Calculated properties

r2SCAN predicts that the H_i-O_i defect pair in tetragonal copper dialuminide (space group I4/mcm, #140) (θ phase structure, 96-site supercell) (remark: not checked against measurements) has a binding energy (most stable structure identified, positive for attraction and negative for repulsion) of 0.114 eV.

RPBE on rescaled r²SCAN geometries predicts that the Cu-S complex (substitutional Cu and off-center substitutional S on two Al sites) in cubic aluminum (space group Fm-3m, #225) (108-site supercell, 3.86 Å apart, on lattice sites 3.99 Å apart, sharing 2 host neighbours, S beside 3 Al) (remark: the same calculation in r2SCAN missed its lab check on indium's pairs in Cu and Ag; takes r2SCAN's k-mesh correction, which is too large for this functional; may include binding to the vacancy beside S; may not be converged with the k-mesh) has a binding energy (positive for attraction) of 0.029 eV.